Calculated properties

Compound & Case & Theory & Remark & Average distance from Se to its nearest neighbors [Å] & Length of the shortest bond to selenium [Å] & Longest Se nearest-neighbor bond length [Å] & Se off-center displacement [Å] & Mean undoped-host bond length at the substitution site [Å] & Mean Δa/a$_{0}$ (free cell) [%] \\
\hline
4H-SiC:Se (P63mc, 1.56% of Si sites, [Se] = 7.6×10²⁰ cm⁻³) & periodic array of neutral dopants, site beside 4 C (quasi-cubic), at the undoped r2SCAN lattice, site symmetry 3m & r²SCAN & not checked against measurements; another form is close in energy, and other methods may prefer it & 2.098 & 2.046 & 2.115 & 0.01 & 1.885 & 0.234 \\